compound & space group & method & calculated band gap [eV] \\
\hline
ordered Ag2Sb0.5As0.5 & #99 & DFT (PBEsol) & 0.00 \\